Na₂ZnH₄ [I4̄2d]
functional: r2SCAN
bulk modulus B: 21 GPa

LiTaO₂F₂ [I4̄m2]
functional: r2SCAN+rVV10
bulk modulus B: 87 GPa

Re₄OsAl₃ [P4/mmm]
functional: r2SCAN
bulk modulus B: 265 GPa

IrNb₃S₆ [P6₃22]
functional: r2SCAN
bulk modulus B: 116 GPa

D023 Pd₃Tl
functional: r2SCAN
bulk modulus B: 150 GPa

TiCuAl [Cmcm]
functional: PBE
bulk modulus B: 123 GPa

YRe₂Os₂B₄ [P4̄]
functional: PBE
bulk modulus B: 258 GPa

NiTa2O6 [P42/mnm]
functional: r2SCAN
bulk modulus B: 210 GPa

RuPdPt₇Pb [I4/mmm]
functional: r2SCAN
bulk modulus B: 226 GPa

RbHg₂Br₅ [P2₁/m]
functional: r2SCAN+rVV10
bulk modulus B: 16 GPa

Re3AsS3 [R-3]
functional: r2SCAN
bulk modulus B: 61 GPa

LiTi₃N [Pm3̄m]
functional: PBE
bulk modulus B: 134 GPa